LDA+U predicts that Ba2MnS6U [Fm-3m] has a net spin moment of 0.50 μB/atom. MEAM (force field) gives Fe3Ni7 [C2/m] an atomic volume of 11.3 A^3/atom. DFT (r2SCAN) predicts that GeSi6C6Sn [R3m] has an atomic volume of 12.3 A^3/atom. hybrid DFT (HSE06) gives Ga2O6SnZn [R3] (+3% uniaxial strain along [11-20], other dimensions held) a theoretical minimum direct band gap of 3.517 eV, a strain-induced change in total energy of 9.437 meV atom⁻¹ and a longitudinal stress in uniaxial tension (+) or compression (−) of 9.734 GPa.